Simulation summary

At the HISS level, C on O's site next to a vacancy of O in monoclinic HfO2 (P21/c) (on the O site with 4 Hf neighbours at a mean 2.20 Å and the O site with 3 Hf neighbours at a mean 2.08 Å, net spin 1 μB at charge +3 and 0 μB at charge +2, in a metastable form at charge +3) (remark: it has rearranged away from the named sites; one charge is never the lowest (negative U); the host also self-traps holes; such values missed their lab check) shows a luminescence band width at 0 K for capture of a hole by the defect with charge +2 of 0.49 eV.